Ga5AlN4P2 in Cm, -2% biaxial strain in the (001) plane by DFT-LDA => theoretical bandgap 0.0 eV
vanadium cobalt silicide VCoSi in #216, uniaxially strained by +1% along [001] by GGA-PBE (remark: doubtful) => average high-frequency dielectric constant 28.37
intermetallic NiCuAl$_{2}$ in #44 by GGA-PBE => mean atomic volume 13 Å³/atom
Pb$_{5}$C$_{4}$Ge in #160, at p = 5 GPa by DFT-LDA => density of states within about 0.2 eV of the Fermi energy 0.164 states/eV per atom